antipolar orthorhombic (Pbca) Hf0.5Zr0.5O2 with Sr on 6.25% of the cation sites and compensating vacancies on 3.12% of the O sites (clamped to the polar phase's (111) plane at +2% biaxial strain, in its own lowest orientation, one quasi-random Hf15Zr15Sr2O62 cell) was studied in r2SCAN+rVV10, where its effective coordination number of strontium equals 6.6, its average bond distance of Sr to its bonded neighbors equals 2.505 Å, its effective coordination number of hafnium equals 6.6, its average bond distance of Hf to its bonded neighbors equals 2.136 Å, its effective coordination number of zirconium equals 6.4 and its average bond distance of Zr to its bonded neighbors equals 2.150 Å.